Calculations on CsCl-type AuTm with r²SCAN, harmonic yield a lowest optical phonon at Γ (negative if imaginary) by r2SCAN of 84 cm⁻¹, a highest phonon at Γ without the LO shift by r2SCAN of 84 cm⁻¹, a lowest phonon among the waves that double the cell (negative if imaginary) by r2SCAN of 21 cm⁻¹, a most imaginary phonon (negative, or 0 if there is none) by r2SCAN of 0 cm⁻¹, a top of the phonon spectrum by r2SCAN of 133 cm⁻¹ and a mean phonon frequency by r2SCAN of 72 cm⁻¹.
Calculations on rhombohedral InNaS₂ (No. 166) (spin polarization neglected) with r²SCAN+rVV10 yield a formation energy of -1.1 eV/atom.
With DFT-r2SCAN, we obtain for the (210) surface of cubic Na (No. 225) a work function of 2.6 eV. In the lab, Na (Im-3m) shows a work function of 2.8 eV (approximate).
Calculations on tetragonal AlCdCuTe₃ (No. 122) with DFT-HSE06 yield a computed band gap of 1.8 eV.